Within HSE06, B2 BaS is found to have a computed smallest direct gap of 2.55 eV and a computed E_g (with SOC) of 2.46 eV. As measured, BaS (phase not stated) has a smallest direct gap of 3.94 eV (2 K, at X). As measured, BaS (rock salt, Fm-3m) has a band gap of 3.8 eV (indirect). Within r2SCAN, Mn4NiBiTe in Ima2 is found to have a total magnetic moment per atom of 2.43 Bohr magnetons per atom. Within DD-RSH-CAM with spin-orbit coupling, ordered Cs2Li2CuGaSe2.5S1.5 in P1 is found to have a computed band gap of 4.25 eV. Y3O3(OH)Se in R-3m was studied in optB86b-vdW, where its computed band gap equals 2.13 eV. Within the study of a defect (r2SCAN+rVV10, against HSE06's band edges), a H_i center in TeSe5 in C2 is found to have a defect formation energy E_f (E_F at midgap, most favorable chemical potentials) of 1.59 eV. Within r2SCAN, HfHgB in P-3m1 is found to have a V/N of 15.6 Å^3/atom. Within r2SCAN, Ba21OSe6S8F12 in P31m is found to have a total magnetic moment per atom of 0.00 Bohr magnetons per atom. wurtzite ZnO was studied in r2SCAN, where its calculated density equals 5.72 g cm⁻³, its energy above the convex hull of competing phases equals -971 meV atom⁻¹ and its atomisation energy per atom equals 3.79 eV per atom. In experiments on it, the density is 5.68 g/cm³ (zincite, from specific gravity) and the cohesive energy is 3.78 eV per atom (printed per chemical bond, four bonds per atom pair). WSiO5 in C2/c was studied in HSE06 with spin-orbit coupling where it matters, at 300 K, where its electron density-of-states effective mass (HSE06) equals 2.83 m0. RaBe2As2 in Pnma was studied in HSE06, where its computed smallest direct gap equals 0.73 eV and its computed E_g (with SOC) equals 0.69 eV. Within r2SCAN+rVV10, Ag2HgSiS4 in I-4 is found to have a total magnetic moment per atom of 0.00 Bohr magnetons per atom. Within r2SCAN, Li5AlTe4 in Pmmn is found to have an energy separation between the CBM and the opposite-spin conduction band edge of 0.00 eV, a splitting between the lowest and next conduction bands at the conduction band minimum of 0.24 eV, a closest approach in energy of the top valence band to the next lower band around the VBM of 0.04 eV, a hole effective mass in the lightest direction of 0.35 m0, a highest hole effective mass in any crystal direction of 3.64 m0 and an abs(E_v↑ − E_v↓) of 0.00 eV. Within r2SCAN, Mn2Fe3AlB4 in Pmmm is found to have a V/N of 9.0 Å^3/atom. The (11-22) face of cinnabar HgTe was studied in r2SCAN+rVV10, where its γ_surf equals 0.38 J m⁻². Within r2SCAN+rVV10, HgBeTe2 in P-4m2 is found to have a shear modulus of 22 GPa and a Young's modulus of 58 GPa. Within r2SCAN, the (010) surface of Y17Fe6SbO36 in P1 is found to have a γ_surf of 0.96 J m⁻². GdUO4 in I41/amd was studied in r2SCAN, where its bulk modulus B_0 equals 205 GPa. CuTa2O6 in Immm was studied in r2SCAN, where its calculated density equals 8.14 g cm⁻³ and its atomisation energy per atom equals 6.65 eV per atom. Within r2SCAN+rVV10, KZr8Ge8Sb4Te4 in Cmmm is found to have a calculated density of 6.58 g cm⁻³, an energy above the convex hull of competing phases of -3 meV atom⁻¹, an atomisation energy per atom of 4.93 eV per atom and a density of states at the Fermi level of 0.24 per eV per atom. Within r2SCAN, for its lowest face, GaTiO3F in P42/m is found to have a surface formation energy per unit area of 0.39 J m⁻² and an ionization potential of the surface of 8.01 eV. Within HSE06, Zn3SeS2 in I-4m2 is found to have a computed band gap of 2.94 eV. Within r2SCAN+rVV10, Sr4Sn5As6 in P3m1 is found to have a shear modulus of 21 GPa and a Young's modulus of 55 GPa. Sr16PtSn7O32 in P2/m was studied in r2SCANh, where its enthalpy of formation equals -2.57 eV per atom. Y2(CN2)3 in C2/m was studied in HSE06, where its computed smallest direct gap equals 3.77 eV and its computed E_g (with SOC) equals 3.56 eV.